HSE06 gives the Cs3H2F (001) surface (space group Immm) (19.6 Å thick layer) an ionisation energy of 3.58 eV.